[HSE06-D3//r²SCAN+rVV10] AlMe3 adsorbed on amorphous SiO2 with 4.1 OH per nm², 0.69 intact molecules per nm² (remark: the same calculation in r2SCAN+rVV10 missed its lab check; one small patch, and a learned potential made the glass; counts from the monomer, though the vapour can be largely dimers; the surface is metastable, as it has a lower form; at best metastable, as a reacted form is lower in r2SCAN+rVV10): adsorption energy, defined as E(adsorbate/surface) − E(surface) − E(free adsorbate) = -1.10 eV